Crystal; System; Theory; Remark; Result
bare monoclinic HfO2(-111); "surface O atom (bonded to 2 Hf, and to W of the adsorbate; level with the adsorbate-free surface's top heavy atom) beside intact adsorbed WF6, coverage 0.76 per nm²"; PBEsol ΔSCF on r2SCAN+rVV10 geometries; "its lab check passed, but had no case like this; at best metastable, as a reacted form is lower"; "core-level O 1s binding energy (from the vacuum level of the adsorbate-free surface, calibrated to one measured line) 536.78 eV; core-level O 1s binding-energy shift (relative to the substrate's own line) 1.13 eV"
hydroxylated α-cristobalite SiO2(101) (single silanols, 4.9 OH/nm²); "O atom (in C3H9O3Si; bonded to O and Si; accepting an H bond from O) of the adsorbed product of the step O-SiMe3* + O3 → O-SiMe2(OOOMe)* (earlier: SiMe3(NMe2) binds at O-H and loses NMe2 as HNMe2), coverage = 0.61/nm2"; r2SCAN ΔSCF on r2SCAN+rVV10 geometries; "its lab check passed, but had no case like this; the product may have lower forms; less sure, as electrons probably drifted into a level that the hole pulls down"; "core-level O 1s binding energy (from the vacuum level of the adsorbate-free surface, calibrated to one measured line) 538.98 eV; core-level O 1s binding-energy shift (relative to the substrate's own line) 1.01 eV; final-state (screening) part of the O 1s shift (relative to the substrate's own line) -0.60 eV"
amorphous Al2O3 with 7.2 F atoms/nm²; O atom (bonded to C) of intact adsorbed CoCp(CO)2, coverage = 0.90/nm2; PBEsol ΔSCF on r2SCAN+rVV10 geometries; "its lab check passed, but had no case like this; one small patch, and a learned potential made the glass; the surface is metastable, as it has a lower form; a bond of the surface opens"; "core-level O 1s binding energy (from the vacuum level of the adsorbate-free surface, calibrated to one measured line) 539.68 eV; core-level O 1s binding-energy shift (relative to the substrate's own line) 1.94 eV"